First-principles data

Within r2SCAN+rVV10, Si(nPr)Cl3 adsorbed on hydroxylated monoclinic ZrO2(-111), with 4.5 bridging OH per nm² (molecularly adsorbed at 0.75 per nm²) (remark: partly dissociated, with a bond stretched by over 18%; at best metastable, as a reacted form is lower in r2SCAN+rVV10; a bond of the surface opens) is found to have a shortest bond length between an Cl atom of the adsorbate and an Zr atom of the surface of 2.67 Å, a shortest bond length between an Si atom of the adsorbate and an O atom of the surface of 1.75 Å, an O-H(surf)···Cl hydrogen bond length (shortest, H···Cl) of 2.00 Å, a largest change in Si-Cl bond length on adsorption of 0.538 Å and a largest change in Si-C bond length on adsorption of 0.062 Å.